DFT results

PET-MAD-S 1.6 (machine-learned potential) gives Pb₂Pd [I4/mcm] a formation energy of -0.2 eV per atom.
PBEsol+DMFT predicts that Rh₂YB₂C [I4/mmm] has a largest lasting moment of a d shell in the paramagnet of 0.054 μB, a largest instantaneous moment of a d shell of 1.227 μB and a mass enhancement of the quasiparticles of 1.060.
optB88-vdW gives SnCdNaK [F4̄3m] a density of states within about 0.2 eV of the Fermi level of 0.162 states/eV per atom and a mean Fermi velocity of 5.359 10⁵ m/s.
DFT-PBEsol predicts that Li₄Se₃S [P3m1] has a theoretical band gap of 0.2 eV.
DFT-r2SCAN gives Sr3STe2 [P-3m1] (on the lattice of Ba3STe2) a mean distance to the nearest neighbour of 3.393 Å and a mean distance from the Sr site to its 6 nearest neighbours of 3.424 Å.
DFT-r2SCAN gives AlLu [Pm3̄m] (+0.8% uniaxial strain along [001]) a density of states within about 0.2 eV of the Fermi level of 0.369 states/eV per atom, a mean Fermi velocity of 6.917 10⁵ m/s, an energy relative to the unstrained cell of 0.197 meV/atom and a uniaxial stress, positive in tension of 0.316 GPa.
DFT-PBEsol predicts that CsGeP [P3m1] has a theoretical smallest direct gap of 0.581 eV.
DFT-PBEsol predicts that SnInPd₂ [P4/mmm] has an elastic constant C33 of 154.3 GPa, an elastic constant C44 of 36.61 GPa, a Drude plasma energy (mean over directions) of 6.570 eV, a Drude plasma energy (in the basal plane) of 6.787 eV, a Drude plasma energy (along c) of 6.113 eV and a resistivity times mean free path, ρλ (mean over directions) of 11.23 10⁻¹⁶ Ω m².
DFT-HSE06 gives NbVCl6 [I4/mmm] (remark: not the ground state; doubtful) a theoretical band gap of 1.4 eV.
MACE-MPA-0 (machine-learned potential) gives AgScSSe [R3̄m] an elastic constant C11 of 74.98 GPa, an elastic constant C12 of 70.15 GPa, an elastic constant C13 of 57.22 GPa, an elastic constant C33 of 89.23 GPa and an elastic constant C44 of 30.64 GPa.
PET-OMat-S (machine-learned potential) gives HfTi₃ [Amm2] a formation energy of 0.0 eV per atom.
DFT-r2SCAN predicts that InTlS [P3m1] has a theoretical band gap of 0.0 eV.
DFT-PBEsol gives In3GaSbAs3 [Amm2] (+3.6% biaxial strain in the (100) plane, other dimensions held) an energy relative to the unstrained cell of 26.99 meV/atom and a mean in-plane stress, positive in tension of 3.938 GPa.
r²SCAN+rVV10 predicts that Zn₃Au₂Y [P6/mmm] (on the lattice of YNi2Zn3) has a density of states within about 0.2 eV of the Fermi level of 0.374 states/eV per atom.
PBE0 predicts that La2Zr2O7 [Fd-3m] has a theoretical smallest direct gap of 6.400 eV.
DFT-PBEsol predicts that Mo₇Nb [Cmmm] has a density of states within about 0.2 eV of the Fermi level of 0.578 states/eV per atom.
TM gives Nb5VAl2 [I4/mmm] a volume of 17 Å³ per atom.
GLLB-SC predicts that chalcopyrite zinc silicon nitride has a theoretical band gap of 5.1 eV.
DFT-HSE06 gives PbAg₅ [R32] a lowest optical phonon at the zone centre (negative if imaginary) of 51.25 cm⁻¹.
PET-OMat-S (machine-learned potential) gives YRu2P2 [I4/mmm] (+1.12% shear strain between [100] and [001]) (remark: without LO-TO splitting) a highest zone-center phonon frequency of 409 cm⁻¹.
DFT-PBEsol gives chalcopyrite CuGaTe2 [I-42d] (+3% uniaxial strain along [100], other dimensions held) (remark: without LO-TO splitting) a highest zone-center phonon frequency of 197 cm⁻¹.
DFT-PBEsol gives K2LiIrBr6 [P-3m1] a volume of 29 Å³ per atom.
DFT-PBEsol gives double perovskite BiErBa₂O₆ a volume of 16 Å³ per atom.
optB88-vdW gives Ti₂S₂SeTe [P3m1] (on the lattice of Zr2S2SeTe) a lowest optical phonon at the zone centre (negative if imaginary) of -101.9 cm⁻¹.